Relaxed structures from a DFT study of these cases:
- an O vacancy with added F near the interface of orthorhombic HfO2(100) on amorphous SiO2
- an O vacancy near the interface of orthorhombic HfO2(100) on amorphous SiO2

They can include metastable forms and reference structures, such as a clean host or a free molecule. Learned potentials proposed many of the starting structures, and made any amorphous part.

A periodic cell (FHf50O174Si37, net moment 1 μB), relaxed in r2SCAN:
262
Lattice="11.2608 0 0 0.0512 11.2991 0 0 0 25.829" pbc="T T T"
O 9.65 7.977 0.003
O 11.172 10.223 0.018
O 6.712 1.078 0.127
O 2.88 6.015 0.16
O 4.937 7.644 0.219
O 9.28 1.898 0.289
O 0.347 6.761 0.323
O 7.24 8.838 0.28
O 4.857 4.133 0.41
O 2.458 10.916 0.388
Hf 2.418 1.837 0.94
Hf 9.088 4.108 0.939
Hf 1.101 4.954 0.944
Hf 3.555 9.293 1.092
Hf 11.263 8.578 1.176
Hf 6.812 10.694 1.247
Hf 5.882 2.784 1.338
Hf 4.631 5.868 1.278
Hf 10.439 0.606 1.426
Hf 8.208 7.371 1.404
O 8.762 10.69 1.745
O 4.233 1.582 1.783
O 10.881 3.679 1.83
O 6.569 6.163 1.857
O 1.865 8.412 1.887
O 0.967 1.08 2.445
O 7.683 3.306 2.396
O 2.036 3.389 2.421
O 5.347 10.043 2.412
O 9.915 7.888 2.543
O 8.874 5.572 2.568
O 6.47 1.007 2.704
O 3.239 5.569 2.654
O 4.175 7.882 2.654
O 11.011 10.186 2.66
O 0.748 6.086 2.939
O 5.306 3.976 3.024
O 7.502 8.588 3.022
O 3.038 10.656 3.027
O 9.778 1.605 3.097
Hf 4.616 0.502 3.607
Hf 0.283 2.829 3.599
Hf 7.051 5.068 3.63
Hf 2.436 7.304 3.61
Hf 9.252 9.651 3.697
Hf 7.923 1.795 3.988
Hf 3.43 4.052 3.998
Hf 10.3 6.245 3.997
Hf 5.654 8.55 3.976
Hf 1.277 10.828 3.973
O 3.495 1.949 4.458
O 10.319 4.186 4.507
O 5.844 6.492 4.473
O 1.253 8.752 4.495
O 8.046 11.021 4.516
O 0.51 1.279 5.022
O 7.278 3.531 5.029
O 9.536 8.045 5.02
O 5.062 10.306 5.041
O 2.762 5.807 5.091
O 1.69 3.536 5.199
O 8.477 5.737 5.198
O 3.937 8.047 5.239
O 10.664 10.331 5.236
O 6.144 1.287 5.29
O 9.118 1.967 5.697
O 4.646 4.236 5.713
O 0.193 6.53 5.706
O 2.461 11.042 5.719
O 6.924 8.761 5.763
Hf 2.316 1.796 6.268
Hf 9.12 3.974 6.322
Hf 4.568 6.321 6.263
Hf 0.065 8.603 6.259
Hf 6.836 10.862 6.28
Hf 8.124 7.295 6.483
Hf 10.34 0.623 6.596
Hf 5.829 2.867 6.638
Hf 1.394 5.144 6.624
Hf 3.643 9.64 6.611
O 10.972 4.053 7.112
O 6.404 6.134 7.06
O 1.917 8.512 7.105
O 4.129 1.695 7.204
O 8.635 10.723 7.168
O 0.837 1.151 7.583
O 9.796 7.972 7.626
O 7.562 3.469 7.67
O 3.164 5.646 7.672
O 5.414 10.193 7.699
O 8.77 5.649 7.819
O 4.277 7.948 7.836
O 11.025 10.197 7.787
O 6.548 1.154 7.938
O 2.022 3.382 7.891
O 9.729 2.088 8.167
O 0.758 6.261 8.327
F 7.412 8.133 8.346
O 5.233 3.926 8.422
O 3.079 10.756 8.368
Hf 2.496 7.391 8.848
Hf 0.205 2.93 8.883
Hf 6.909 5.223 8.884
Hf 4.763 0.62 8.968
Hf 9.212 9.778 8.952
Hf 1.224 10.79 9.132
Hf 10.157 6.437 9.162
Hf 7.944 2.016 9.286
Hf 3.427 4.017 9.335
Hf 5.562 8.724 9.358
O 1.225 8.708 9.633
O 8.931 0.337 9.711
O 5.646 6.572 9.666
O 7.222 10.091 9.716
O 10.298 4.371 9.814
O 3.526 1.935 9.962
O 0.537 1.246 10.07
O 2.717 5.806 10.231
O 9.473 8.169 10.241
O 7.254 3.735 10.392
O 8.374 5.969 10.382
O 10.77 10.255 10.358
O 4.818 10.444 10.447
O 6.24 1.373 10.54
O 3.843 8.146 10.492
O 1.605 3.529 10.594
O 4.63 4.269 11.048
O 11.247 6.566 11.005
O 2.16 10.845 11.102
O 9.088 2.286 11.213
O 6.695 8.712 11.155
Hf 4.458 6.37 11.421
Hf 0.169 8.632 11.45
Hf 9.997 0.461 11.547
Hf 2.149 1.565 11.477
Hf 9.031 4.286 11.479
Hf 6.593 10.875 11.67
Hf 1.236 5.269 11.817
Hf 8.248 7.495 11.886
Hf 5.923 3.047 12.081
O 6.364 6.258 12.177
Hf 3.381 9.561 12.211
O 1.876 8.255 12.273
O 8.43 10.925 12.281
O 10.836 4.019 12.5
O 0.309 1.514 12.586
O 3.014 5.797 12.79
O 3.473 0.978 12.896
O 9.904 8.16 12.894
O 10.941 10.339 12.901
O 8.772 5.787 12.998
O 6.067 1.25 13.069
O 4.624 7.711 13.125
O 1.918 3.308 13.227
O 7.46 3.78 13.23
O 5.184 10.334 13.164
Si 0.304 2.898 13.391
O 4.562 3.41 13.567
Si 6.081 7.163 13.569
O 7.293 8.191 13.574
O 0.812 5.89 13.737
Si 4.77 0.52 13.775
Si 10.335 9.304 13.993
O 2.744 9.912 14.108
Si 7.801 5.121 14.154
Si 2.296 6.153 14.277
Si 3.178 3.539 14.35
O 6.463 5.962 14.639
O 0.354 8.76 14.799
O 11.027 2.718 14.854
O 2.908 4.919 15.138
O 2.586 7.473 15.132
Si 1.937 8.964 15.113
O 9.199 9.632 15.103
O 4.761 0.731 15.393
O 2.843 2.381 15.441
O 8.71 4.968 15.476
O 0.401 0.317 15.948
Si 11.046 1.783 16.172
Si 4.082 1.881 16.348
O 9.518 7.362 16.393
O 5.017 3.216 16.516
O 9.488 1.589 16.564
Si 9.226 8.953 16.593
O 1.875 9.553 16.645
Si 9.418 5.781 16.698
O 10.815 5.029 17.037
Si 0.628 10.47 17.108
O 0.569 2.631 17.303
O 7.47 3.119 17.25
O 7.807 9.152 17.406
O 10.48 9.665 17.36
Si 6.021 3.632 17.715
Si 8.659 2.202 17.805
O 3.663 1.437 17.854
Si 11.065 3.817 18.099
O 6.094 5.202 18.133
O 8.638 5.602 18.088
O 0.972 11.279 18.473
O 7.998 0.991 18.632
O 9.696 3.118 18.662
Si 7.087 8.924 18.87
O 5.56 2.79 19.015
Si 7.346 5.833 18.991
O 5.467 9.055 19.142
Si 4.258 1.882 19.315
O 0.692 4.314 19.327
O 7.333 7.4 19.305
O 1.275 6.899 19.665
O 10.013 0 19.946
Si 8.431 0.124 19.92
O 7.789 9.971 19.884
Si 0.35 10.944 19.925
O 4.734 0.566 20.099
O 0.527 9.363 20.084
O 3.302 2.682 20.371
O 7.485 5.069 20.402
Si 1.173 5.435 20.353
O 3.08 8.737 20.371
Si 1.549 8.232 20.551
Si 4.69 8.788 20.565
O 2.642 5.119 20.915
O 0.989 0.475 21.111
O 8.015 0.937 21.228
O 5.094 4.382 21.18
O 5.187 7.437 21.315
Si 3.585 3.925 21.411
O 0.186 5.514 21.64
Si 4.706 0.193 21.679
Si 6.595 4.637 21.677
O 5.078 9.921 21.662
O 1.1 7.924 22.083
O 3.278 0.454 22.326
O 7.23 3.284 22.263
Si 7.256 1.686 22.401
Si 1.707 0.679 22.527
O 5.767 1.075 22.517
O 6.507 5.79 22.815
Si 0.463 6.609 22.809
Si 5.462 7.032 22.863
O 3.406 3.684 23.01
O 1.417 2.155 23.128
O 4.084 6.694 23.623
O 1.261 10.895 23.638
O 10.362 6.763 23.657
O 6.167 8.232 23.722
O 8.109 1.404 23.753
O 1.616 6.19 23.846
Si 2.542 2.855 24.108
Si 2.822 6.952 24.64
O 3.338 1.736 24.94
O 2.646 8.479 25.143
Si 7.915 1.92 25.244
Si 10.153 6.429 25.245
Si 5.871 8.678 25.229
Si 1.162 11.066 25.225
O 1.896 3.575 25.47
O 10.648 4.777 25.491
O 7.423 3.42 25.598
O 5.201 10.104 25.618
O 0.602 1.234 25.749
O 8.609 5.882 25.795

A periodic cell (FHf50O174Si37, charge +1), relaxed in r2SCAN:
262
Lattice="11.2608 0 0 0.0512 11.2991 0 0 0 25.829" pbc="T T T"
O 11.161 10.231 0.019
O 6.711 1.075 0.133
O 2.873 6.016 0.147
O 4.931 7.651 0.205
O 9.276 1.895 0.29
O 0.339 6.757 0.315
O 7.236 8.838 0.278
O 4.852 4.124 0.417
O 2.451 10.914 0.381
Hf 2.421 1.833 0.931
Hf 9.087 4.102 0.927
Hf 1.095 4.949 0.925
Hf 3.547 9.284 1.065
Hf 11.26 8.576 1.16
Hf 6.81 10.69 1.244
Hf 5.885 2.777 1.337
Hf 4.625 5.872 1.252
Hf 10.438 0.606 1.421
Hf 8.207 7.369 1.39
O 4.236 1.573 1.786
O 10.88 3.674 1.826
O 8.761 10.687 1.751
O 6.563 6.161 1.85
O 1.86 8.409 1.883
O 0.965 1.077 2.447
O 7.687 3.303 2.398
O 2.039 3.384 2.425
O 5.349 10.043 2.416
O 9.914 7.887 2.532
O 3.254 5.564 2.647
O 8.873 5.57 2.558
O 4.174 7.882 2.639
O 6.477 1.004 2.715
O 11.013 10.181 2.659
O 0.753 6.083 2.932
O 5.312 3.954 3.036
O 7.503 8.583 3.021
O 3.038 10.654 3.033
O 9.781 1.601 3.106
Hf 4.614 0.496 3.597
Hf 0.284 2.825 3.589
Hf 7.045 5.064 3.61
Hf 2.437 7.296 3.59
Hf 9.252 9.648 3.685
Hf 7.929 1.795 3.991
Hf 3.434 4.043 3.984
Hf 10.3 6.247 3.973
Hf 5.65 8.545 3.96
Hf 1.274 10.825 3.964
O 3.502 1.94 4.465
O 10.318 4.191 4.5
O 5.834 6.483 4.468
O 1.252 8.74 4.489
O 8.063 11.023 4.529
O 0.515 1.274 5.025
O 7.284 3.534 5.032
O 9.542 8.042 5.013
O 5.067 10.306 5.048
O 2.76 5.796 5.083
O 1.69 3.526 5.196
O 8.468 5.751 5.18
O 3.937 8.042 5.231
O 10.667 10.323 5.241
O 6.163 1.283 5.311
O 9.126 1.978 5.722
O 4.649 4.223 5.718
O 0.184 6.513 5.705
O 6.926 8.76 5.749
O 2.46 11.03 5.726
Hf 4.569 6.302 6.238
Hf 0.075 8.588 6.235
Hf 2.324 1.791 6.258
Hf 9.108 4.007 6.283
Hf 6.852 10.85 6.269
Hf 8.125 7.303 6.473
Hf 10.352 0.625 6.587
Hf 5.838 2.858 6.641
Hf 1.387 5.119 6.606
Hf 3.652 9.639 6.588
O 10.952 4.011 7.116
O 6.407 6.148 7.063
O 1.92 8.514 7.097
O 4.133 1.683 7.214
O 8.635 10.707 7.193
O 0.861 1.129 7.582
O 9.806 7.961 7.621
O 7.588 3.452 7.673
O 3.158 5.635 7.662
O 5.455 10.177 7.725
O 8.766 5.654 7.807
O 4.265 7.938 7.812
O 11.04 10.186 7.793
O 2.022 3.372 7.889
O 6.537 1.147 7.98
O 9.757 1.966 8.244
O 0.759 6.243 8.317
F 7.417 8.218 8.329
O 5.241 3.926 8.422
O 3.118 10.728 8.386
Hf 2.476 7.381 8.823
Hf 0.208 2.91 8.885
Hf 6.913 5.211 8.874
Hf 9.297 9.747 8.922
Hf 4.755 0.627 8.983
Hf 1.253 10.794 9.129
Hf 10.17 6.412 9.15
Hf 7.957 1.998 9.291
Hf 3.422 4.023 9.319
Hf 5.502 8.7 9.291
O 5.649 6.584 9.637
O 1.221 8.706 9.625
O 8.753 0.226 9.769
O 10.293 4.353 9.801
O 3.539 1.945 9.979
O 0.566 1.236 10.071
O 7.327 9.834 10.08
O 2.717 5.811 10.225
O 9.518 8.152 10.234
O 10.776 10.276 10.349
O 7.258 3.727 10.39
O 8.392 5.957 10.373
O 3.84 8.156 10.455
O 4.914 10.43 10.461
O 6.234 1.39 10.601
O 1.61 3.53 10.591
O 4.639 4.3 11.04
O 11.259 6.557 11.004
O 6.838 8.762 10.976
O 2.195 10.844 11.091
O 9.112 2.271 11.183
Hf 4.449 6.382 11.398
Hf 0.195 8.636 11.444
Hf 2.142 1.572 11.483
Hf 9.034 4.268 11.466
Hf 9.972 0.442 11.561
Hf 1.248 5.267 11.827
Hf 6.58 10.984 11.795
Hf 8.34 7.458 11.889
Hf 5.896 3.071 12.087
O 6.387 6.362 12.108
Hf 3.391 9.571 12.24
O 1.898 8.262 12.268
O 8.417 10.999 12.398
O 10.833 4.022 12.495
O 0.294 1.512 12.576
O 3.033 5.82 12.796
O 3.454 0.986 12.918
O 9.953 8.139 12.905
O 10.942 10.326 12.888
O 8.788 5.781 12.999
O 6.034 1.296 13.138
O 4.637 7.781 13.067
O 1.903 3.316 13.229
O 7.427 3.819 13.219
O 5.183 10.372 13.22
Si 0.29 2.894 13.39
Si 6.103 7.248 13.505
O 7.305 8.288 13.455
O 4.534 3.433 13.563
O 0.822 5.912 13.73
Si 4.729 0.552 13.835
Si 10.355 9.299 14.005
O 2.747 9.929 14.119
Si 7.788 5.147 14.153
Si 2.302 6.173 14.281
Si 3.158 3.552 14.362
O 6.474 6.054 14.58
O 11.004 2.712 14.846
O 0.376 8.765 14.806
O 2.894 4.933 15.145
O 2.613 7.493 15.127
Si 1.952 8.979 15.136
O 9.205 9.613 15.099
O 4.723 0.744 15.444
O 2.822 2.397 15.451
O 8.668 4.98 15.484
O 0.383 0.312 15.937
Si 11.026 1.779 16.168
Si 4.045 1.908 16.388
O 9.509 7.355 16.392
O 4.991 3.234 16.541
O 9.468 1.591 16.555
Si 9.224 8.947 16.6
Si 9.402 5.777 16.71
O 1.881 9.572 16.66
O 10.797 5.017 17.022
Si 0.619 10.48 17.114
O 0.558 2.628 17.289
O 7.451 3.112 17.262
O 7.805 9.151 17.404
O 10.481 9.658 17.358
Si 6.008 3.632 17.74
Si 8.647 2.196 17.806
O 3.618 1.464 17.886
Si 11.057 3.811 18.093
O 8.631 5.592 18.099
O 6.088 5.202 18.154
O 0.893 0.007 18.468
O 8.003 0.976 18.629
O 9.691 3.111 18.658
Si 7.086 8.922 18.873
O 5.546 2.782 19.033
Si 7.343 5.832 19.009
O 5.466 9.05 19.136
Si 4.239 1.886 19.344
O 0.692 4.313 19.312
O 7.34 7.401 19.308
O 1.27 6.898 19.653
Si 8.427 0.119 19.927
O 7.785 9.967 19.888
Si 0.346 10.949 19.928
O 10.059 11.29 19.979
O 4.711 0.559 20.108
O 0.543 9.368 20.06
Si 1.167 5.434 20.341
O 3.292 2.683 20.405
O 7.486 5.071 20.42
O 3.083 8.725 20.372
Si 1.549 8.23 20.54
Si 4.692 8.781 20.56
O 2.634 5.125 20.918
O 1.002 0.478 21.104
O 7.996 0.945 21.221
O 5.09 4.392 21.185
O 5.195 7.429 21.306
Si 3.58 3.94 21.423
O 0.175 5.513 21.625
Si 4.701 0.18 21.687
Si 6.59 4.637 21.69
O 5.083 9.911 21.66
O 1.086 7.926 22.07
O 3.277 0.427 22.35
O 7.217 3.282 22.28
Si 7.245 1.684 22.403
Si 1.708 0.675 22.525
O 5.758 1.068 22.525
O 6.5 5.788 22.831
Si 0.45 6.608 22.791
Si 5.461 7.034 22.857
O 3.406 3.705 23.026
O 1.427 2.152 23.128
O 4.075 6.709 23.613
O 10.352 6.759 23.646
O 1.241 10.896 23.634
O 6.168 8.237 23.714
O 8.104 1.395 23.753
O 1.602 6.191 23.834
Si 2.547 2.855 24.106
Si 2.809 6.952 24.622
O 3.345 1.74 24.944
O 2.63 8.477 25.14
Si 7.912 1.915 25.24
Si 10.146 6.426 25.23
Si 5.871 8.683 25.216
Si 1.152 11.069 25.218
O 1.894 3.57 25.471
O 10.643 4.771 25.483
O 7.419 3.415 25.599
O 5.199 10.107 25.616
O 0.6 1.238 25.752
O 8.605 5.878 25.788
O 9.645 7.975 25.821

A periodic cell (FHf50O174Si37, charge -1), relaxed in r2SCAN:
262
Lattice="11.2608 0 0 0.0512 11.2991 0 0 0 25.829" pbc="T T T"
O 9.653 7.976 0.007
O 11.176 10.216 0.016
O 6.711 1.079 0.117
O 2.885 6.014 0.163
O 4.939 7.639 0.229
O 9.282 1.899 0.281
O 0.354 6.766 0.323
O 7.242 8.838 0.282
O 4.864 4.145 0.398
O 2.459 10.918 0.388
Hf 2.411 1.84 0.947
Hf 9.087 4.111 0.945
Hf 1.107 4.96 0.961
Hf 3.559 9.305 1.117
Hf 11.264 8.578 1.187
Hf 6.812 10.699 1.248
Hf 5.878 2.792 1.334
Hf 4.633 5.865 1.297
Hf 10.437 0.608 1.428
Hf 8.209 7.372 1.414
O 8.762 10.694 1.735
O 4.229 1.593 1.778
O 10.88 3.683 1.83
O 6.573 6.167 1.862
O 1.868 8.413 1.888
O 0.967 1.083 2.44
O 7.676 3.31 2.389
O 2.032 3.393 2.417
O 5.343 10.044 2.406
O 9.914 7.888 2.548
O 8.874 5.572 2.571
O 6.462 1.012 2.688
O 3.22 5.573 2.654
O 4.172 7.883 2.667
O 11.009 10.19 2.657
O 0.74 6.089 2.94
O 5.298 3.998 3.009
O 7.501 8.592 3.019
O 3.036 10.66 3.016
O 9.774 1.61 3.086
Hf 4.617 0.51 3.614
Hf 0.281 2.834 3.608
Hf 7.055 5.072 3.645
Hf 2.432 7.311 3.628
Hf 9.25 9.654 3.704
Hf 7.915 1.797 3.982
Hf 3.425 4.063 4.01
Hf 10.296 6.241 4.017
Hf 5.658 8.555 3.988
Hf 1.277 10.833 3.979
O 3.49 1.96 4.45
O 10.317 4.181 4.513
O 5.851 6.499 4.478
O 1.256 8.765 4.499
O 8.029 11.022 4.494
O 0.506 1.285 5.016
O 7.273 3.527 5.024
O 9.533 8.049 5.021
O 5.058 10.308 5.026
O 2.762 5.82 5.097
O 1.69 3.546 5.201
O 8.482 5.73 5.208
O 3.941 8.051 5.249
O 10.663 10.339 5.224
O 6.126 1.291 5.265
O 9.111 1.953 5.673
O 4.644 4.254 5.706
O 0.198 6.544 5.704
O 2.46 11.055 5.711
O 6.926 8.766 5.768
Hf 2.309 1.805 6.278
Hf 4.567 6.338 6.286
Hf 0.054 8.617 6.282
Hf 6.822 10.874 6.283
Hf 9.133 3.932 6.363
Hf 8.125 7.289 6.487
Hf 10.331 0.617 6.601
Hf 5.819 2.875 6.634
Hf 1.4 5.171 6.642
Hf 3.629 9.645 6.626
O 10.99 4.085 7.11
O 6.403 6.145 7.066
O 1.914 8.508 7.111
O 8.641 10.743 7.131
O 4.124 1.707 7.195
O 0.815 1.175 7.581
O 9.782 7.981 7.624
O 7.537 3.487 7.666
O 3.168 5.662 7.68
O 5.377 10.217 7.659
O 8.77 5.65 7.83
O 11.019 10.203 7.772
O 6.547 1.181 7.891
O 2.023 3.395 7.894
O 4.284 7.965 7.865
O 9.699 2.188 8.103
O 0.755 6.282 8.335
O 5.226 3.934 8.415
F 7.414 8.125 8.356
O 3.049 10.777 8.359
Hf 0.204 2.95 8.882
Hf 6.909 5.228 8.892
Hf 2.512 7.403 8.876
Hf 4.788 0.604 8.957
Hf 9.088 9.825 8.977
Hf 1.196 10.786 9.13
Hf 10.14 6.469 9.172
Hf 7.923 2.015 9.28
Hf 3.436 4.015 9.35
Hf 5.624 8.739 9.412
O 1.225 8.716 9.64
O 7.159 10.229 9.555
O 9.036 0.414 9.662
O 5.648 6.56 9.687
O 10.308 4.389 9.82
O 3.526 1.927 9.947
O 0.529 1.258 10.066
O 2.725 5.806 10.236
O 9.429 8.188 10.243
O 7.256 3.738 10.389
O 8.362 5.974 10.388
O 10.753 10.251 10.357
O 4.779 10.444 10.436
O 6.234 1.381 10.51
O 3.839 8.141 10.533
O 1.606 3.531 10.591
O 11.236 6.58 11.002
O 4.629 4.25 11.057
O 2.142 10.849 11.107
O 9.072 2.29 11.225
O 6.604 8.636 11.237
Hf 4.482 6.372 11.449
Hf 0.132 8.638 11.447
Hf 10.014 0.476 11.531
Hf 2.163 1.565 11.464
Hf 9.033 4.294 11.48
Hf 6.601 10.796 11.591
Hf 1.227 5.277 11.8
Hf 8.166 7.509 11.901
Hf 5.946 3.034 12.078
O 6.357 6.162 12.241
Hf 3.358 9.561 12.196
O 8.438 10.877 12.195
O 1.841 8.267 12.284
O 10.846 4.015 12.488
O 0.324 1.514 12.587
O 2.994 5.793 12.777
O 3.482 0.971 12.884
O 9.867 8.173 12.889
O 10.927 10.354 12.91
O 6.086 1.218 13.029
O 8.776 5.77 12.999
O 5.175 10.305 13.132
O 1.938 3.303 13.216
O 7.5 3.732 13.241
O 4.625 7.629 13.208
Si 0.324 2.902 13.378
O 4.586 3.395 13.572
Si 6.079 7.077 13.639
Si 4.792 0.497 13.737
O 0.805 5.871 13.737
O 7.302 8.088 13.682
Si 10.31 9.309 13.983
O 2.735 9.901 14.114
Si 7.827 5.081 14.157
Si 3.196 3.535 14.337
Si 2.289 6.147 14.267
O 6.472 5.86 14.695
O 11.059 2.739 14.85
O 0.325 8.768 14.806
O 2.923 4.916 15.125
O 2.545 7.46 15.145
Si 1.913 8.958 15.107
O 9.179 9.645 15.1
O 4.778 0.719 15.362
O 2.858 2.379 15.435
O 8.765 4.946 15.472
O 0.408 0.328 15.939
Si 11.069 1.8 16.159
Si 4.101 1.862 16.322
O 9.516 7.367 16.405
O 9.509 1.612 16.549
O 5.039 3.194 16.511
Si 9.212 8.958 16.58
O 1.851 9.549 16.647
Si 9.432 5.782 16.694
O 10.836 5.053 17.067
Si 0.61 10.477 17.097
O 0.588 2.645 17.299
O 7.487 3.113 17.265
O 7.792 9.155 17.398
O 10.455 9.685 17.357
Si 6.03 3.616 17.712
O 3.682 1.419 17.836
Si 8.685 2.201 17.801
Si 11.085 3.823 18.104
O 6.09 5.185 18.139
O 8.634 5.59 18.075
O 0.886 0.001 18.463
O 8.049 0.97 18.619
O 9.718 3.116 18.666
Si 7.084 8.919 18.862
O 5.572 2.767 19.012
Si 7.347 5.824 18.981
O 5.467 9.052 19.148
Si 4.262 1.868 19.301
O 0.708 4.302 19.343
O 7.33 7.393 19.289
O 1.296 6.89 19.67
Si 8.44 0.111 19.924
O 7.79 9.961 19.879
Si 0.357 10.938 19.924
O 0.556 9.356 20.046
O 10.069 11.27 20.015
O 4.721 0.552 20.095
O 3.311 2.677 20.358
O 7.492 5.075 20.401
Si 1.189 5.427 20.362
O 3.093 8.731 20.395
Si 1.559 8.227 20.551
Si 4.703 8.787 20.577
O 2.66 5.112 20.921
O 1.021 0.459 21.102
O 7.991 0.938 21.212
O 5.107 4.365 21.179
O 5.203 7.437 21.323
Si 3.596 3.911 21.409
O 0.201 5.514 21.647
Si 4.709 0.193 21.679
Si 6.605 4.637 21.675
O 5.099 9.924 21.668
O 1.08 7.936 22.076
O 3.286 0.44 22.339
O 7.252 3.288 22.259
Si 7.257 1.691 22.398
Si 1.715 0.673 22.531
O 5.761 1.096 22.508
O 6.513 5.786 22.816
Si 0.466 6.616 22.814
Si 5.47 7.029 22.874
O 3.412 3.671 23.007
O 1.421 2.152 23.121
O 4.091 6.689 23.627
O 1.258 10.892 23.638
O 8.108 1.4 23.747
O 10.365 6.763 23.661
O 6.173 8.227 23.733
O 1.628 6.207 23.841
Si 2.541 2.853 24.112
Si 2.831 6.958 24.651
O 3.334 1.732 24.94
O 2.659 8.485 25.144
Si 7.916 1.921 25.241
Si 5.87 8.674 25.241
Si 1.163 11.063 25.229
Si 10.157 6.43 25.253
O 1.894 3.578 25.468
O 10.652 4.782 25.496
O 7.427 3.423 25.588
O 5.201 10.102 25.618
O 0.599 1.232 25.743
O 8.611 5.883 25.797
